Calculated properties

compound; space group; case; theory; substitutional energy [eV]
orthorhombic Li2H4O2BrI; Pmm2; O-site S (site 1 of 2), 1 of 8 replaced; DFT (PBEsol); 3.3